Computed values

non-crystalline InGaZnO$_4$, O atom (bonded to 3 In and 1 Zn; 3.77 Å from the defect) at an O vacancy holding one H (charge -1; as H on metal; the missing O was bonded to 2 In and 2 Zn; nearest metals In at 2.0 Å, Zn at 2.0 Å, In at 2.5 Å, Zn at 2.8 Å and Ga at 3.6 Å) by r2SCAN meta-GGA (remark: not checked against measurements; a learned potential made the glass; it may ionize in a larger cell; metals trap two of the electrons, and in HSE06 such forms are almost never as stable as charge +1; without the cell's charged background, about 0.2 eV higher per unit of positive charge; with the core hole its sign may differ) -> ΔE$_B$(O 1s, initial state) with respect to the pristine-film O average 0.13 eV, ΔE$_B$(O 1s, initial state) with respect to the same site in the defect-free cell 0.02 eV
amorphous SiO$_2$ surface with OH at an areal density of 4.1 nm⁻², Si atom (in SiH; bonded to H, and to 3 O of the surface) of the adsorbed product of the step O-H* + (O)2SiHCl* → (O)3SiH* + HCl (earlier: SiHCl3 binds at O-H and loses Cl as HCl, then the grafted group loses Cl as HCl to another O-H), surface coverage 0.69 nm⁻² by HSE06 ΔSCF on r2SCAN+rVV10 geometries (remark: its lab check passed, but had no case like this; one small patch, and a learned potential made the glass; the surface is metastable, as it has a lower form; the product may have lower forms) -> E$_B$(Si 2p3/2) (adsorbate-free surface E$_{vac}$ = 0, calibrated to one experimental line) 108.78 eV, Si 2p3/2 core-level shift with respect to the substrate line -0.13 eV
amorphous HfO2 with 6.7 OH per nm², surface O atom (bonded to O and 2 Hf; 2.2 Å below the adsorbate-free surface's top heavy atom) beside reacted F2 (split into 2 × F (on Hf)), coverage 0.84 per nm² by PBEsol ΔSCF on r2SCAN+rVV10 geometries (remark: its lab check passed, but had no case like this; one small patch, and a learned potential made the glass; other products may be lower; less sure, as electrons probably drifted into a level that the hole pulls down) -> E$_B$(O 1s) (adsorbate-free surface E$_{vac}$ = 0, calibrated to one experimental line) 537.33 eV, O 1s core-level shift with respect to the substrate line 2.82 eV
reaction MoCl4(g) + 2/3 Al(CH3)3(g) → Mo(s) + 2/3 AlCl3(g) + 2 CH3Cl(g), per Mo atom deposited by RPBE//rev-vdW-DF2 (remark: this method missed its lab check, putting depositions too far uphill) -> electronic energy change of the reaction, ΔE -0.76 eV, free energy of reaction, ΔG$_r$, at 200 °C and a partial pressure of 1 bar for each gas -1.07 eV, free energy of reaction, ΔG$_r$, at 300 °C and a partial pressure of 1 bar for each gas -1.14 eV, free energy of reaction, ΔG$_r$, at 400 °C and a partial pressure of 1 bar for each gas -1.20 eV